Relaxed structures from a DFT study of Ti on Si's site at the Si core of the 30° Shockley partial in SiC (F-43m)

They can include metastable forms and reference structures, such as a clean host or a free molecule. Learned potentials proposed many of the starting structures, and made any amorphous part.

The defect in the dipole's cell (C288Si287Ti), relaxed in r2SCAN:
576
Lattice="16.4965 -15.1155 0.7512 15.6266 15.1155 -0.6638 0 0 12.3218" pbc="T T T"
C 9.607 7.228 -0.275
Si 20.34 5.347 -0.166
C 20.321 7.226 -0.172
Si 11.403 7.854 -0.19
Si 22.091 7.86 -0.226
C 11.421 9.751 -0.17
C 16.853 2.197 -0.055
Si 13.272 2.825 -0.092
Si 18.617 2.831 -0.08
C 13.223 4.71 -0.143
C 18.572 4.714 -0.124
Si 15.004 5.337 -0.122
C 14.987 7.223 -0.133
Si 16.767 7.851 -0.129
C 16.771 9.737 -0.104
Si 13.219 10.37 -0.11
Si 18.548 10.362 -0.123
C 18.569 12.247 -0.071
Si 11.667 0.3 0.041
C 13.266 12.259 -0.044
Si 15.067 12.901 -0.022
C 9.975 -0.363 0.115
Si 9.988 -2.252 0.229
Si 20.631 -2.19 0.177
C 22.512 -5.342 0.316
C 24.298 -2.786 0.325
Si 8.252 -4.815 0.367
Si 24.304 -4.695 0.383
C 8.273 -2.994 0.361
C 6.462 -5.391 0.454
Si 4.706 -2.234 0.548
Si 26.114 -2.194 0.603
C 4.737 -0.337 0.658
Si 3.05 0.319 0.744
C 26.196 -0.339 0.786
C 31.697 -0.318 0.833
Si 29.939 0.317 0.891
C 3.238 2.211 0.914
Si 5.059 2.82 0.974
Si 26.527 2.898 1.143
C 5.098 4.713 1.058
C 26.544 4.772 1.171
Si 6.904 5.318 1.189
Si 8.708 7.871 1.239
C 7.369 -0.502 1.26
C 8.786 2.145 1.317
C 24.751 2.349 1.258
C 10.525 4.701 1.327
Si 22.994 5.389 1.288
C 22.983 7.256 1.297
Si 10.566 2.809 1.384
Si 21.27 2.847 1.401
C 15.903 4.71 1.426
C 21.235 4.729 1.366
Si 12.314 5.334 1.38
Si 17.677 5.34 1.416
C 12.304 7.225 1.363
C 17.658 7.223 1.407
Si 14.093 7.852 1.404
Si 19.432 7.85 1.379
C 14.105 9.742 1.43
C 19.43 9.731 1.399
Si 15.891 10.371 1.446
C 23.094 -0.307 1.513
Si 24.739 0.525 1.548
C 14.18 2.195 1.472
C 19.515 2.205 1.465
Si 15.951 2.825 1.473
C 15.932 12.262 1.507
Si 17.719 12.895 1.496
C 12.525 -0.325 1.619
C 17.843 -0.318 1.582
Si 9.001 0.269 1.571
Si 14.279 0.31 1.582
Si 19.597 0.32 1.55
C 14.405 -12.9 1.696
Si 16.187 -12.271 1.672
C 16.233 -10.38 1.732
Si 18.018 -9.754 1.743
Si 16.219 -4.719 1.738
C 16.172 -2.833 1.688
Si 12.609 -2.21 1.706
Si 17.941 -2.203 1.683
Si 12.693 -9.735 1.783
C 12.69 -7.854 1.799
C 18.031 -7.863 1.765
Si 14.465 -7.23 1.767
Si 19.818 -7.239 1.8
C 14.445 -5.346 1.753
C 19.809 -5.347 1.78
Si 10.887 -4.734 1.817
Si 21.595 -4.715 1.827
C 10.854 -2.852 1.781
C 21.554 -2.824 1.763
Si 7.359 -2.303 1.841
Si 23.334 -2.167 1.785
C 23.414 -7.887 1.918
Si 9.135 -7.246 1.899
C 9.124 -5.378 1.91
C 25.217 -5.332 1.961
Si 5.575 -4.763 2.009
C 5.59 -2.892 2.037
Si 27.02 -4.717 2.108
Si 5.798 0.274 2.114
C 27.05 -2.804 2.179
Si 28.89 -2.211 2.255
C 2.191 -0.325 2.277
Si 0.443 0.316 2.325
C 29.101 -0.343 2.404
Ti 27.19 0.267 2.506
C 5.989 2.154 2.505
C 27.385 2.292 2.675
Si 25.662 5.388 2.737
Si 7.817 2.744 2.78
Si 23.888 2.949 2.827
C 7.813 4.663 2.766
C 23.877 4.8 2.818
Si 9.607 5.319 2.84
C 9.608 7.227 2.806
C 22.16 2.227 2.942
C 13.22 4.706 2.937
Si 20.342 5.35 2.914
C 14.987 7.223 2.947
C 20.323 7.23 2.908
Si 11.403 7.855 2.888
Si 22.094 7.868 2.853
C 11.418 9.753 2.908
Si 22.209 0.336 3.044
C 11.483 2.183 2.966
C 16.856 2.198 3.024
Si 13.266 2.819 2.99
Si 18.618 2.832 3
C 18.574 4.716 2.956
Si 15.002 5.336 2.958
Si 16.769 7.852 2.951
C 16.777 9.741 2.975
Si 13.216 10.372 2.972
Si 18.558 10.367 2.957
C 13.257 12.262 3.044
C 18.6 12.259 3.006
C 15.191 -0.32 3.127
C 20.478 -0.31 3.118
Si 11.585 0.302 3.133
Si 16.944 0.312 3.109
Si 15.055 12.901 3.062
C 17.061 -12.903 3.202
Si 18.857 -12.275 3.213
C 13.51 -2.84 3.245
C 18.852 -2.832 3.248
Si 15.271 -2.205 3.216
C 9.791 -0.343 3.216
Si 13.535 -12.257 3.26
C 13.575 -10.366 3.307
C 18.906 -10.383 3.284
Si 20.702 -9.763 3.338
Si 15.351 -9.744 3.282
C 15.356 -7.856 3.303
Si 17.136 -7.232 3.302
C 11.785 -5.356 3.342
C 17.12 -5.345 3.288
Si 13.552 -4.722 3.294
Si 18.9 -4.719 3.304
Si 9.944 -2.219 3.314
Si 20.625 -2.195 3.263
C 10.031 -7.864 3.412
C 20.72 -7.866 3.354
Si 11.802 -7.234 3.351
Si 22.515 -7.241 3.43
C 22.518 -5.333 3.397
C 24.321 -2.76 3.41
C 6.455 -5.373 3.535
Si 8.217 -4.735 3.454
Si 24.313 -4.685 3.465
C 8.179 -2.817 3.453
Si 4.768 -2.243 3.623
C 4.949 -0.349 3.714
Si 26.157 -2.207 3.756
Si 3.148 0.303 3.806
C 31.66 -0.319 3.934
Si 29.907 0.324 3.986
Si 24.774 0.525 3.989
C 3.262 2.199 3.987
Si 5.074 2.81 4.047
C 5.104 4.708 4.131
C 26.334 -0.378 4.208
Si 26.536 2.914 4.238
C 24.777 2.34 4.346
C 26.545 4.782 4.264
Si 6.906 5.317 4.266
Si 8.708 7.871 4.32
C 8.751 2.126 4.416
C 10.518 4.692 4.41
C 21.233 4.731 4.447
Si 22.992 5.392 4.376
C 12.302 7.222 4.441
C 22.982 7.258 4.377
C 14.183 2.194 4.55
C 19.511 2.206 4.546
Si 10.552 2.795 4.471
Si 21.265 2.849 4.486
C 15.904 4.71 4.506
Si 12.311 5.329 4.46
Si 17.678 5.339 4.496
C 17.657 7.222 4.487
Si 14.092 7.849 4.483
Si 19.431 7.849 4.46
C 14.106 9.739 4.508
C 19.428 9.728 4.483
Si 15.893 10.369 4.524
C 23.18 -0.268 4.583
Si 14.283 0.309 4.644
Si 19.585 0.321 4.641
Si 15.953 2.825 4.552
C 15.936 12.26 4.58
Si 17.723 12.896 4.567
C 12.532 -0.328 4.667
C 17.835 -0.318 4.668
C 14.399 -12.897 4.779
Si 16.183 -12.268 4.755
C 16.231 -10.377 4.813
Si 18.017 -9.75 4.824
C 18.032 -7.859 4.846
Si 14.465 -7.229 4.849
C 14.445 -5.345 4.836
Si 16.218 -4.718 4.821
C 10.855 -2.858 4.836
C 16.17 -2.833 4.771
C 21.57 -2.808 4.843
Si 12.609 -2.212 4.773
Si 17.938 -2.203 4.766
Si 8.929 0.261 4.823
Si 12.694 -9.731 4.864
C 12.691 -7.851 4.882
Si 19.82 -7.235 4.881
C 19.813 -5.341 4.861
Si 10.888 -4.737 4.884
Si 21.602 -4.705 4.909
Si 23.359 -2.139 4.871
C 23.416 -7.887 4.997
Si 9.135 -7.248 4.96
C 9.125 -5.382 4.956
C 25.219 -5.333 5.043
Si 5.572 -4.769 5.101
C 5.577 -2.901 5.15
Si 7.336 -2.297 5.103
Si 27.027 -4.736 5.198
C 27.068 -2.85 5.286
Si 28.878 -2.212 5.349
C 2.206 -0.323 5.322
Si 0.455 0.317 5.383
Si 5.721 0.291 5.367
C 29.004 -0.314 5.52
Si 27.25 0.339 5.647
C 5.957 2.178 5.603
C 7.341 -0.49 5.682
C 27.376 2.234 5.746
C 7.808 4.672 5.848
Si 25.654 5.396 5.82
Si 7.798 2.759 5.871
Si 23.893 2.909 5.9
C 23.879 4.781 5.894
Si 9.605 5.321 5.921
C 9.608 7.227 5.887
Si 22.091 7.86 5.934
C 11.5 2.185 6.044
C 22.158 2.228 6.019
C 13.223 4.709 6.017
C 18.572 4.714 6.037
Si 15.004 5.337 6.038
Si 20.34 5.347 5.996
C 14.987 7.223 6.027
C 20.321 7.226 5.989
Si 11.406 7.849 5.971
Si 16.767 7.85 6.032
C 11.426 9.741 5.992
Si 18.548 10.362 6.038
Si 22.255 0.347 6.104
C 16.853 2.197 6.106
Si 13.273 2.824 6.069
Si 18.617 2.831 6.082
C 16.771 9.736 6.056
Si 13.221 10.369 6.052
C 18.569 12.247 6.089
C 13.271 12.26 6.121
Si 15.07 12.898 6.141
C 15.174 -0.319 6.211
C 20.501 -0.303 6.182
Si 11.668 0.3 6.202
Si 16.935 0.311 6.192
C 17.066 -12.903 6.277
Si 13.529 -12.264 6.341
Si 18.862 -12.275 6.288
C 13.5 -2.835 6.327
C 18.855 -2.83 6.327
Si 15.264 -2.204 6.297
Si 20.63 -2.187 6.339
C 9.975 -0.363 6.276
C 13.567 -10.374 6.388
C 18.908 -10.383 6.359
Si 20.704 -9.767 6.415
Si 15.347 -9.748 6.364
C 15.355 -7.86 6.384
C 20.722 -7.868 6.434
Si 11.797 -7.229 6.433
Si 17.136 -7.233 6.383
C 11.776 -5.349 6.424
C 17.121 -5.346 6.368
Si 13.546 -4.719 6.375
Si 18.902 -4.717 6.384
Si 9.988 -2.252 6.39
C 10.021 -7.847 6.496
Si 22.516 -7.241 6.51
C 22.52 -5.332 6.477
Si 8.252 -4.815 6.528
Si 24.316 -4.681 6.545
C 8.273 -2.995 6.522
C 24.323 -2.757 6.49
C 6.463 -5.391 6.615
Si 4.706 -2.234 6.708
Si 26.154 -2.171 6.812
C 4.737 -0.337 6.819
Si 3.051 0.319 6.904
C 31.688 -0.321 7.003
C 26.312 -0.284 7.148
Si 29.936 0.318 7.057
C 3.239 2.211 7.075
Si 5.059 2.821 7.135
C 5.099 4.714 7.219
Si 26.524 2.9 7.307
C 26.544 4.771 7.336
Si 6.904 5.319 7.35
C 7.369 -0.502 7.42
C 24.752 2.349 7.421
Si 8.708 7.871 7.4
C 8.786 2.145 7.478
Si 10.566 2.809 7.544
C 10.526 4.7 7.488
C 21.235 4.729 7.528
Si 12.315 5.332 7.541
Si 22.994 5.389 7.451
C 12.306 7.221 7.524
C 22.982 7.257 7.458
Si 19.432 7.85 7.54
C 23.09 -0.309 7.649
C 14.18 2.195 7.633
C 19.515 2.205 7.627
Si 15.951 2.825 7.634
Si 21.271 2.846 7.565
C 15.903 4.71 7.587
Si 17.677 5.339 7.577
C 17.658 7.223 7.568
Si 14.093 7.85 7.565
C 14.107 9.74 7.591
C 19.43 9.731 7.56
Si 15.893 10.369 7.607
C 17.845 -0.318 7.744
Si 9.001 0.269 7.731
Si 14.279 0.31 7.743
Si 19.6 0.321 7.713
C 15.935 12.259 7.668
Si 17.721 12.894 7.657
Si 16.188 -12.271 7.834
C 16.172 -2.833 7.849
Si 17.941 -2.203 7.844
C 12.525 -0.325 7.78
Si 24.73 0.53 7.761
C 14.405 -12.901 7.856
C 16.232 -10.38 7.893
Si 18.018 -9.754 7.904
Si 12.69 -9.735 7.943
C 18.032 -7.863 7.926
Si 14.464 -7.23 7.927
C 14.445 -5.346 7.914
C 19.81 -5.346 7.941
Si 16.219 -4.719 7.899
C 10.854 -2.852 7.942
C 21.556 -2.822 7.922
Si 12.609 -2.21 7.867
Si 23.334 -2.158 7.942
C 12.69 -7.854 7.96
Si 19.819 -7.238 7.961
Si 10.887 -4.733 7.978
Si 21.597 -4.712 7.988
Si 7.358 -2.303 8.002
C 23.415 -7.886 8.079
Si 9.134 -7.244 8.061
C 9.123 -5.377 8.072
C 25.22 -5.332 8.122
Si 5.575 -4.763 8.17
C 5.59 -2.892 8.198
Si 27.028 -4.73 8.269
C 27.07 -2.839 8.342
Si 5.8 0.274 8.275
Si 28.886 -2.217 8.42
C 2.193 -0.326 8.437
Si 0.446 0.315 8.486
C 29.04 -0.322 8.573
Si 27.309 0.327 8.664
C 5.99 2.154 8.665
C 27.383 2.229 8.812
Si 7.817 2.744 8.941
C 7.813 4.663 8.926
Si 25.66 5.388 8.898
Si 23.892 2.947 8.99
C 23.876 4.8 8.98
Si 9.607 5.319 9.001
C 9.608 7.226 8.967
Si 11.404 7.851 9.05
Si 22.094 7.868 9.014
C 11.483 2.183 9.127
C 22.165 2.224 9.104
C 13.22 4.706 9.099
C 18.574 4.715 9.117
Si 15.002 5.335 9.12
Si 20.342 5.35 9.075
C 14.988 7.223 9.108
C 20.323 7.23 9.07
Si 16.769 7.851 9.113
C 11.421 9.745 9.069
C 16.778 9.74 9.136
Si 13.217 10.369 9.133
Si 18.558 10.367 9.118
Si 22.227 0.331 9.204
C 16.856 2.198 9.185
Si 13.266 2.819 9.152
Si 18.619 2.832 9.161
C 13.26 12.261 9.204
C 18.601 12.258 9.168
Si 15.059 12.897 9.223
C 15.192 -0.32 9.289
C 20.488 -0.31 9.28
Si 11.584 0.302 9.294
Si 16.945 0.312 9.271
C 17.062 -12.904 9.362
Si 13.532 -12.263 9.416
Si 18.858 -12.275 9.374
C 18.906 -10.383 9.445
Si 15.347 -9.748 9.443
C 17.119 -5.346 9.448
C 13.511 -2.84 9.406
C 18.852 -2.832 9.409
Si 15.271 -2.205 9.377
Si 20.627 -2.195 9.423
C 9.79 -0.343 9.377
C 13.568 -10.374 9.467
Si 20.702 -9.763 9.499
C 15.354 -7.86 9.463
C 20.721 -7.866 9.515
Si 11.802 -7.234 9.513
Si 17.135 -7.234 9.463
C 11.785 -5.357 9.503
Si 13.552 -4.722 9.455
Si 18.9 -4.72 9.464
Si 9.943 -2.219 9.475
C 10.031 -7.864 9.574
Si 22.516 -7.24 9.591
C 22.52 -5.33 9.557
Si 8.216 -4.734 9.615
Si 24.317 -4.679 9.624
C 8.179 -2.816 9.614
C 24.33 -2.751 9.565
C 6.455 -5.373 9.696
Si 4.768 -2.243 9.784
Si 26.182 -2.187 9.877
C 4.95 -0.35 9.875
Si 3.151 0.303 9.966
C 31.662 -0.323 10.088
Si 29.914 0.317 10.145
Si 24.779 0.523 10.125
C 3.263 2.198 10.148
C 26.43 -0.32 10.178
Si 5.074 2.809 10.208
C 5.104 4.708 10.291
Si 26.54 2.902 10.388
C 26.551 4.772 10.416
Si 6.906 5.316 10.426
C 24.784 2.341 10.507
Si 22.992 5.392 10.536
C 22.982 7.258 10.538
Si 8.707 7.869 10.479
C 8.751 2.126 10.577
Si 10.552 2.795 10.632
Si 21.268 2.847 10.646
C 10.518 4.692 10.571
C 21.234 4.73 10.608
Si 12.31 5.329 10.622
C 12.302 7.222 10.605
C 17.657 7.222 10.649
Si 14.092 7.849 10.645
Si 19.431 7.849 10.622
C 19.428 9.728 10.644
C 14.183 2.194 10.711
C 19.513 2.205 10.707
Si 15.953 2.825 10.713
C 15.904 4.71 10.667
Si 17.677 5.339 10.657
C 14.106 9.739 10.67
Si 15.893 10.369 10.686
C 15.936 12.259 10.742
Si 17.724 12.896 10.728
C 12.532 -0.328 10.828
C 17.839 -0.318 10.83
C 23.199 -0.277 10.762
Si 14.283 0.309 10.805
Si 19.592 0.32 10.802
C 14.398 -12.902 10.937
Si 16.182 -12.27 10.914
C 16.171 -2.834 10.932
Si 12.609 -2.212 10.934
Si 17.939 -2.203 10.927
C 16.229 -10.379 10.973
Si 18.016 -9.751 10.985
Si 12.694 -9.733 11.025
C 12.692 -7.853 11.043
C 18.031 -7.861 11.006
Si 14.465 -7.23 11.009
Si 19.819 -7.236 11.041
C 14.445 -5.346 10.997
C 19.812 -5.343 11.021
Si 10.888 -4.737 11.045
Si 16.219 -4.719 10.981
C 10.855 -2.857 10.997
C 21.569 -2.812 11.001
Si 23.358 -2.148 11.029
Si 8.928 0.261 10.984
Si 9.135 -7.247 11.121
C 9.124 -5.381 11.117
Si 21.601 -4.708 11.068
C 23.415 -7.889 11.157
C 25.215 -5.336 11.202
Si 5.572 -4.768 11.263
Si 27.022 -4.734 11.35
C 5.577 -2.901 11.311
Si 7.336 -2.296 11.264
C 27.058 -2.848 11.425
Si 28.875 -2.213 11.506
C 2.209 -0.324 11.479
Si 0.459 0.317 11.539
Si 5.721 0.291 11.528
C 29.01 -0.319 11.672
Si 27.251 0.326 11.735
C 7.341 -0.489 11.844
C 5.957 2.178 11.764
C 27.379 2.225 11.897
Si 7.797 2.759 12.032
C 7.808 4.672 12.008
Si 25.656 5.391 11.975
Si 23.896 2.91 12.055
C 23.88 4.781 12.053
Si 9.605 5.321 12.082
C 11.5 2.185 12.205
C 22.162 2.226 12.179
C 20.508 -0.305 12.347
Si 22.263 0.344 12.27
C 17.066 -12.903 12.435
Si 18.862 -12.276 12.448
C 15.174 -0.32 12.371
Si 16.935 0.311 12.352
Si 13.53 -12.268 12.501
C 13.568 -10.377 12.548
C 18.907 -10.385 12.519
Si 15.347 -9.749 12.525
C 15.355 -7.861 12.544
Si 17.135 -7.234 12.544
C 17.121 -5.346 12.529
Si 13.546 -4.72 12.536
Si 18.901 -4.718 12.544
C 13.5 -2.835 12.487
C 18.856 -2.83 12.488
Si 15.264 -2.204 12.458
Si 20.703 -9.769 12.576
C 20.719 -7.871 12.594
Si 11.798 -7.23 12.593
C 11.776 -5.35 12.584
C 10.022 -7.85 12.653
Si 22.512 -7.247 12.67
